DFT results

| Formula | Space group | Functional | Remark | Heat of formation [eV atom⁻¹] |
|---|---|---|---|---|
| HgMg5S3Se3 | P3m1 | LDA | - | -1.2 |
| tetragonal Rb-Mg-Bi compound RbMg$_{4}$Bi$_{3}$ | #123 | PBEsol+D3 | doubtful: it includes the strain energy of another functional's geometry | -0.4 |
| tetragonal CuAu$_{2}$AsTe$_{4}$ | #121 | optB88-vdW | doubtful: it includes the strain energy of another functional's geometry | 0.1 |
| triclinic ordered Ag$_{2}$Te$_{0.25}$Se$_{0.75}$ | #1 | r2SCAN | - | -0.1 |